First-principles data

formula	symmetry	theory	remark	enthalpy of formation [eV atom⁻¹]
monoclinic ScGa₃Al₃N₇	Cm	MACE-MPA-0 (machine-learned potential)	-	-1.05
monoclinic Au₃Ag₇	C2/m	MACE-MPA-0 (machine-learned potential)	-	-0.05
monoclinic Sr₂Mn₂SnO₈	C2/m	r²SCAN	-	-2.40
orthorhombic TiSi₃O₈	Immm	MACE-MPA-0 (machine-learned potential)	-	-2.83
monoclinic IrP₂	P2₁/c	r²SCAN	-	-0.83
monoclinic Y₂TaNbN₄O₂	Pm	WC	doubtful: it includes the strain energy of another functional's geometry	-2.01
tetragonal Ca₆SnSiO₂	I4/mmm	r²SCAN	-	-1.72
tetragonal Ba₂Zn₃In₄Sn	P4̄m2	HSE	-	-0.38
monoclinic FeAs₄	C2/m	MACE-MPA-0 (machine-learned potential)	-	-0.10
hexagonal YAlCO	P6₃mc	HSE	-	-1.78
trigonal Zr₄CN₃	P3̄m1	r2SCAN+D3(BJ)-ATM	-	-1.69
tetragonal LaRhGa₄Si₂	P4/mmm	LDA	-	-0.55